Calculated properties

Formula; Symmetry; System; Method; Remark; Mean inverse phonon lifetime at 1.5 THz from the defect mass difference alone [ns⁻¹]
ZnInGaO4; R3m; Be on Zn's site, ordered model, neutral, 1e20 defects/cm³; HSE06 (partly with r2SCAN force constants) + T-matrix and Boltzmann transport; "the same calculation in r2SCAN missed its lab check; the real, disordered material conducts heat much less well"; 0.31